DFT-r2SCAN gives CoPt<sub>2</sub>Cu (P4/mmm, #123) a max. atomic moment of 2.22 Bohr magnetons, a saturation magnetization of 0.00 T, an absolute spin polarisation at the Fermi level of 0.00 % and an energy gain of the FM state over the most stable alternative spin configuration of -24 meV per magnetic atom.
DFT-r2SCAN gives Lu<sub>3</sub>ZrC<sub>3</sub> (I4<sub>1</sub>32, #214) (remark: the magnetic order is undecided) a max. atomic moment of 0.03 Bohr magnetons, a saturation magnetization of 0.10 T and an absolute spin polarisation at the Fermi level of 13 %.
DFT-r2SCAN predicts that Tm<sub>2</sub>Ru<sub>2</sub>Sn (Fdd2, #43) (remark: 4f moments left out; the magnetic order is undecided) has a max. atomic moment of 0.31 Bohr magnetons, a saturation magnetization of 0.06 T, an absolute spin polarisation at the Fermi level of 6 % and an energy gain of the FM state over the most stable alternative spin configuration of 2 meV per magnetic atom.
DFT-HSE06 predicts that Li<sub>12</sub>OsMo<sub>5</sub>O<sub>24</sub> (P1, #1) (remark: the magnetic order is undecided) has a max. atomic moment of 0.72 Bohr magnetons and a saturation magnetization of 0.04 T.